Calculated properties

When the (110) tetragonal Sc5Co4Ga surface (P4/mmm, #123) (film 8.8 angstroms in thickness) is calculated with LDA (remark: doubtful: it includes the strain energy of another functional's geometry), the surface energy is 1.85 J/m2. When B2 CoAl is calculated with HSE12, the average DOS within approximately ±0.4 eV of the Fermi level is 0.203 states/eV per atom. When neutral V_{Ca} in hexagonal Ca2RhIn3 (P63/mmc, #194) (36-atom supercell, referenced to the pure elements) is calculated with PBEsol, the formation energy E_f is 2.23 eV. We ran HISS on the (110) surface of Pd2AuBi (Fm-3m) (7.0 Å film) and found that its WF is 4.69 eV.